DFT results

r2SCAN predicts that an O vacancy in amorphous In2O3 (in cells of 150 atoms) (Fermi level at the conduction band edge, relative to ½O$_{2}$) (remark: a learned potential made the glass; not checked against measurements) has a std. dev. of formation energy over sites, q = +2 of 0.41 eV. HISS predicts that oxygen vacancy in amorphous In–Sn–Zn–O (In:Sn:Zn = 3:1:2) (Fermi level at the conduction band edge, relative to ½O$_{2}$) (remark: a learned potential made the glass; not checked against measurements) has a std. dev. of formation energy over sites, q = +2 of 0.59 eV. DD-PBE0 predicts that interstitial hydrogen in amorphous indium hafnium oxide (In:Hf = 5:1) (Fermi level at the conduction band edge, relative to ½H$_{2}$) (remark: a learned potential made the glass; not checked against measurements; some of its traps are shallow in r2SCAN, and may ionise in a larger cell) has a std. dev. of formation energy over sites, q = -1 of 0.50 eV.